Calculated properties

- Br1 Mo1 P1 [P63mc, no. 186], 2D sheet, 3-layer slab: PBE+D3(BJ) (remark: doubtful) work function φ 3.41 eV